With PBEsol, we obtain for a neutral Hg-on-Te antisite (site 4 of 5) in Hg7Se2Te5 [Cm] (42-atom cell, from the pure elements) (remark: doubtful) an E_form of 1.51 eV.